Computed values

With r²SCAN, we obtain for cubic nickel monoaluminide (NiAl) in Pm-3m (uniaxial tension along [100] superimposed on a constant hydrostatic pressure of 8 GPa, other stress components relaxed, stress and strain relative to the hydrostatic state) a transverse strain perpendicular to the loading direction and to [010] at 15% tensile strain of -5.6 %, a transverse strain perpendicular to the loading direction and to [010] at 17.5% tensile strain of -6.4 %, a transverse strain perpendicular to the loading direction and to [010] at 20% tensile strain of -7.3 %, a transverse strain perpendicular to the loading direction and to [010] at 22.5% tensile strain of -8.0 %, a transverse strain perpendicular to the loading direction and to [010] at 25% tensile strain of -8.7 % and a transverse strain perpendicular to the loading direction and to [010] at 27.5% tensile strain of -9.3 %. With PBEsol ΔSCF on r²SCAN+rVV10 geometries, we obtain for a Cl atom (bonded to Si and Co of the surface) of reacted HfCl4 (split into Cl3Hf (on Co and Si) and Cl (on Co and Si)) on bare CoSi2(111), ending in a Si-Co-Si trilayer (coverage 0.91 per nm²) (remark: not checked against measurements; other products may be lower) a Cl 2p3/2 binding energy shift relative to Cl bonded to Hf in gas-phase HfCl4 (work function of the adsorbate-free surface added) of -2.02 eV. With r²SCAN, we obtain for a barium substitutional on zirconium in polar orthorhombic zirconium dioxide (remark: this charge state isn't settled) a Bader charge on Ba for defect charge state q = +4 of 1.59 e, a Bader charge on Ba for defect charge state q = +1 of 1.58 e and a Bader charge on Ba for defect charge state q = -2 of 1.53 e. Calculations on randomly placed interstitial N atoms in Al in Fm-3m (5.8 per 100 lattice sites, atoms at rest, averaged over directions) with r²SCAN + Kubo-Greenwood on PBEsol geometries (remark: not checked against measurements) yield a residual resistivity ρ_0 of 21.2 μΩ cm and a ratio of residual resistivity ρ_0 to defect content of 3.7 μΩ cm per % of sites. Calculations on a C atom (bonded to O and 2 C, and to 2 Mo of the surface) of intact adsorbed acetylacetone (enol) on clean Mo(110) (coverage = 0.89/nm2) with r²SCAN ΔSCF on r²SCAN+rVV10 geometries (remark: its lab check passed, but had no case like this) yield a binding energy of the C 1s photoemission line (zero at the Fermi level, calibrated using one measured line) of 286.13 eV. With PBE0-D3(BJ)//ωB97X-D3(BJ), we obtain for the gas-phase dissociative electron attachment e⁻ + SiHI → SiH + I⁻ (remark: not checked against measurements) a thermochemical threshold at 0 K of 0.08 eV. With RPBE on rescaled r²SCAN geometries, we obtain for a suspended (10-10)-oriented film, 1.17 nm in thickness, of hexagonal ruthenium metal (Ru) in P63/mmc (10-atomic-layer slab, Ru termination on both sides, each cut 0.78 Å above the adjacent layer, 300 K, current ∥ [1-210]) (remark: not checked against measurements; functionals differ widely on its moments) a Sharvin conductance per unit width with E_F shifted by -0.2 eV of 19.4 G₀/nm, a Sharvin conductance per unit width with E_F shifted by -0.1 eV of 19.9 G₀/nm, a Sharvin conductance per unit width with E_F shifted by +0.1 eV of 20.4 G₀/nm and a Sharvin conductance per unit width with E_F shifted by +0.2 eV of 20.5 G₀/nm. With rev-vdW-DF2, we obtain for an ordered monolayer of the amine C4H11N (R-NH2 → RNH2*, R = butyl) on clean Cu(111) (3.64 molecules/nm², 1 per cell) a N_gauche in the tails of 0 per cell, a mean number of surface anchoring bonds of 1 per molecule and an adsorbate–substrate bond distance r(N–Cu) of 2.19 Å. Calculations on interstitial Si in zinc-blende AlAs in F-43m with HSE (remark: a lower state may be missing; this method missed its lab check) yield a (0/+2) defect level above the top of the valence band of 1.27 eV and a (0/+2) defect level below the bottom of the conduction band of 0.82 eV. Calculations on the decomposition of surface-bound CH3CH2I to surface-bound CH2CH2I and hydrogen adatom on Ni(111) with RPBE//rev-vdW-DF2 (remark: not checked against measurements) yield a reaction energy with each species adsorbed separately of 0.81 eV. Calculations on the vacancy–gallium complex (V_Si–Ga_Si) in silicon (Si) (M_tot = 1 μ_B at q = 0, M_tot = 2 μ_B at q = -1) with r²SCAN (remark: the spin is unsure; such energies were too low in their lab check) yield a vertical emission energy for radiative capture of an electron by the defect in charge state 0 of 0.18 eV, a vertical optical transition energy for electron ionization at q = -1 of 0.41 eV, a classical (Franck-Condon) emission energy for radiative hole capture at charge -1 of 0.36 eV and a vertical excitation energy from the VBM to the defect level, initial charge state 0 of 0.59 eV. Calculations on the intrinsic stacking fault on (111) in a random zinc-blende Zn0.667Mg0.333Se alloy (without segregation) with r²SCAN (remark: this method missed its lab check) yield a fault energy γ of 3.0 mJ/m². Calculations on the etch step (*O)2Si(OH)2 + H2O(g) → (*O)Si(OH)3 + *OH (H2O breaking the Si-O back bond; once the site has reacted with 1 H2O) on amorphous SiO2 with a surface OH concentration of 4.1 × 10¹⁴ cm⁻² (at the Si atom initially coordinated to four O atoms at 1.62, 1.63, 1.63 and 1.64 Å, breaking the 1.63 Å bond, 1.45 nm² supercell) with RPBE//r²SCAN+rVV10 (remark: not checked against measurements; one patch of a glass that a learned potential made; one site of one small amorphous model; the surface is metastable, as it has a lower form) yield an adsorption energy E_ads before reaction (negative = exothermic) of -0.36 eV, an energy change on forming the product from the separated reactants of -0.28 eV and a ΔE_rxn (separated reactants → product, best site found) of -0.51 eV. With HSE06 on r²SCAN geometries, we obtain for a Ga atom (neighbours O at 1.85, 1.92, 1.93, 1.98 and 2.02 Å; nearest metal Ga at 2.79 Å; 4.83 Å from the defect) at an O vacancy (charge +1; the missing O was bonded to 3 Ga and 1 Zn; nearest metals Ga at 1.6 Å, Ga at 1.9 Å, Zn at 2.6 Å, Ga at 2.8 Å and Ga at 3.6 Å) in amorphous GaZnO_x (Ga/Zn = 5/1) (remark: not checked against measurements; a learned potential made the glass; this method's Ga and In couplings were 30 to 70% too small in two measured radicals; the isotropic part lacks core polarization; this form is never the stable one in HSE06) an a_iso for ⁶⁹Ga of 13.3 MHz, a gallium-69 principal hyperfine value of least magnitude of 12.5 MHz, a ⁶⁹Ga hyperfine principal value (intermediate in magnitude) of 12.5 MHz and a ⁶⁹Ga hyperfine coupling A_zz (largest-magnitude principal value) of 14.9 MHz. Calculations on the gas-phase reaction TaF4(NiPr2) → TaF4 + NiPr2 with a collision-limit estimate on PBE0-D3(BJ) (remark: not checked against measurements) yield a log10(k∞,max/s⁻¹) at 200 °C of -18.1, a log10(k∞,max/s⁻¹) at 300 °C of -11.5 and a log10(k∞,max/s⁻¹) at 400 °C of -6.8. Calculations on the third transition state in the aqueous cleavage of the Si-O bond of SiF3-OB(OH)2 (a cluster model of borosilicate glass) by HF2⁻ (3 further explicit waters, etchant at 1 mol/L, associative path; at this point: 2 H transfers) with B3LYP-D4/C-PCM yield a length of the Si–O bond to the leaving group of 1.873 Å and a magnitude of the imaginary vibrational frequency of 618 cm⁻¹. Calculations on an O atom (bonded to 2 O) of intact adsorbed O3 on (2×2) phase of fcc-site O on Ir(111) at 1/4 ML coverage (coverage = 0.98/nm2) with r²SCAN on r²SCAN+rVV10 geometries (remark: at best metastable, as a reacted form is lower) yield a ground-state q_Bader(O) of 0.03 e, a Q_Bader of O (final state, incl. core-hole charge) of -0.01 e and a number of electrons gained by the adsorbate on core-hole formation from Bader analysis, which overestimates the charge transfer of 0.88. With HSE, we obtain for the fluorine–vacancy complex (F_i–V_Si) in 4H-silicon carbide (4H polytype, charge 0, spin 3/2, on the hexagonal site of Si, about Cs symmetry, nucleus: Si with 4 C at 1.84 to 1.89 Å, 1.84 Å from the atom with the most spin, mean of 5 alike) (remark: a state with opposed spins is lower; not HSE06's ground state) a Voronoi spin population of the atom of 0.009 electrons, a local s-channel spin population (PAW-sphere projection) of -0.004 electrons, a PAW-sphere p spin population of the atom of -0.009 electrons and a N_d↑ − N_d↓ in the atom's PAW sphere of 0.012 electrons. With DD-PBE0 on HSE06 geometries, we obtain for the vacancy–nitrogen complex (V_O–N_O) in monoclinic HZO (HfZrO4) in Pc (polar orthorhombic phase, Hf and Zr in alternate (001) planes, charge 0, spin 1/2, on the O site with 1 Hf and 2 Zr at a mean 2.11 Å and the O site with 2 Hf and 2 Zr at a mean 2.19 Å, about C1 symmetry) a total spin population on the Hf atoms of 0.19 electrons, a total spin population on the N atoms of 0.06 electrons, a total spin population on the O atoms of 0.29 electrons and a total spin population on the Zr atoms of 0.46 electrons. Calculations on the reaction Ru(CO)2(PH3)(g) + e⁻ → Ru(CO)2(g) + PH3⁺(g) + 2e⁻ with PBE0-D3(BJ)//ωB97X-D3(BJ) (remark: not checked against measurements) yield a thermochemical threshold at 0 K of 11.18 eV. Calculations on the dissociation step *CHCHC → *CHC + *CH on the (100) facet of TiN terminated by both N and Ti with rev-vdW-DF2 yield a C···C distance in the TS, breaking bond of 1.94 Å, an abs(ν_imag) at the TS, rigid slab of 255 cm⁻¹, a net Bader charge of the adsorbate at the transition state of -0.86 e and a ΔE_ZPE‡ for the forward reaction of -0.06 eV. Calculations on wurtzite AlN with 16.7% Be and 16.7% Sn on the cation sublattice (0 GPa, Al32Be8Sn8N48 quasirandom supercell, single configuration) with r²SCAN+rVV10 (remark: this method missed its lab check) yield an ion-clamped dielectric constant perpendicular to c of 4.79 and a high-frequency relative permittivity ε_∞ along c of 5.01. Calculations on a Zn atom (neighbours O at 1.86, 1.87 and 2.04 Å; nearest metal Zn at 3.18 Å; 3.69 Å from the defect) at interstitial H (charge +1; as a hydroxyl; nearest metals Zn at 2.4 Å, Zn at 2.4 Å, In at 2.7 Å, In at 2.7 Å and In at 2.7 Å) in low-density a-InGaZnO4 model with ρ = 5.24 g·cm⁻³ with LAK on r²SCAN geometries (remark: such values missed their lab check; a learned potential made the glass) yield a ⁶⁷Zn NMR quadrupolar coupling parameter C_Q of 49.2 MHz and an electric-field-gradient (EFG) asymmetry η of 0.62. With PBE0-D3(BJ)/SMD//B3LYP-D4, we obtain for hydrolytic Si–O bond scission in water for the SiH(OH)2–OSiH3 cluster model of hydrogen silsesquioxane (HSQ) (3 additional explicit water molecules, pure water, associative mechanism) (remark: this method missed its lab check) a ΔG(separated reactants → reactant complex) at 25 °C of 7.6 kJ/mol, a Gibbs free energy change for forming the intermediate adduct from the separated reactants at 25 °C of 75.4 kJ/mol and a ΔG_PC relative to isolated reactants (T = 25 °C) of 17.8 kJ/mol. With r²SCAN, we obtain for La on Hf's site in a stack of amorphous HfO2 between Ru(0001) electrodes (distance to the outermost electrode plane 2.6 Å, interface 1, neighbours: 5 O, 3 Ru, sheet density 10.5×10¹³ cm⁻²) (remark: one site in one model) a defect-to-electrode electron transfer (Bader charge analysis) of -0.36, a closest-neighbor bond length of the La atom, to O of 2.22 Å and a charge state of the La atom by Bader charge partitioning of 2.01 e. With r²SCAN, we obtain for missing O atom near the interface of amorphous SiO2 with amorphous InGaZnO4, atomistic model 2 (1.7 Å from interface 1 in a-SiO2, coordinated by 2 Si) (remark: one site in one model; one charge is only metastable; a nearby site is lower; a lower state of another sort isn't counted; includes a wider rearrangement of the stack; not converged with the cell's size; the same calculation in HSE06 missed its lab check) an E(+2/+1) − E_V, with E_V of amorphous InGaZnO4 of 1.70 eV. Calculations on the gas-phase DEA reaction PO2 + e⁻ → PO + O⁻ with B2GP-PLYP-D3(BJ)//ωB97X-D3(BJ) (remark: not checked against measurements) yield a thermochemical threshold at 0 K of 3.73 eV. Calculations on the reaction N-H* + RuCp2 → N-Ru(C5H5)* + CpH (RuCp2 = bis(cyclopentadienyl)ruthenium) at a full inhibitor layer of acetic acid (bound by AcOH + NH2* → C2H3O2* + NH3; 4.3 per nm²), less one molecule per cell, on amorphous Si3N4, surface groups: 4.3 NH2/nm² + 4.3 NH/nm² (in-plane cell area 1.16 nm², pressure of the gas 10 Pa) with transition-state theory on optB88-vdW//r²SCAN+rVV10 (remark: not checked against measurements; its edge-sharing tetrahedra may be unusually reactive; one patch of a glass that a learned potential made; the slab has a lower form; with estimated vibrations) yield a log10(net TOF / s⁻¹) at 150 °C, without competing reactions of -27.4, a log10(net TOF / s⁻¹) at 250 °C, without competing reactions of -22.3 and a log10(net TOF / s⁻¹) at 350 °C, without competing reactions of -18.8. With r²SCAN-D4//ωB97X-D3(BJ), we obtain for RuCl2⁻ formation from gaseous RuCl2(CO) by electron-induced dipolar dissociation with loss of CO⁺ (remark: not checked against measurements) a thermochemical threshold at 0 K of 13.07 eV. Calculations on RuAl in Pm-3m (in tension along [221], other stresses relaxed) with RPBE (remark: not checked against measurements; in r2SCAN an instability sets in before the peak) yield an engineering strain at the peak of the tensile stress–strain curve of 17.5 %. Calculations on [Co(H2O)6]²⁺ + C3H6NO3⁻ = [Co(C3H6NO3)(H2O)4]⁺ + 2 H2O (aqueous) (ligand, in any protonation state: L-serinate) with PBE0-D3(BJ)/SMD//B3LYP-D4 with no outer waters (remark: the same calculation in ωB97M-V/SMD missed its lab check; the method's mean absolute error on like measurements is 8.8 log units) yield a log K for binding at 25 °C of 13.9. With one-shot HSE06 on r²SCAN+rVV10 orbitals and geometries, we obtain for a free-standing (110) film of 10 cation layers cut from monoclinic (P21/c) HfO2 (bare) (remark: not checked against measurements) a surface energy γ (mean of both faces) of 1.5 J m-2 and a total energy relative to the bulk m-phase (P21/c) of 359.0 meV per cation.